Within r2SCAN meta-GGA, substitutional C at the Si site near the interface between SiO2 and the polar faces of 4H-SiC (interface 1: SiO2 on the (0001) Si-polar face of 4H-SiC, site 3.2 Å into the 4H-SiC, 4 C neighbours) (remark: one site in one model; one charge is only metastable; the same calculation in HSE06 missed its lab check) is found to have a (+1/0) charge transition level above the VBM of 4H-SiC of -0.50 eV and a (0/-1) charge transition level above the VBM of 4H-SiC of 2.78 eV.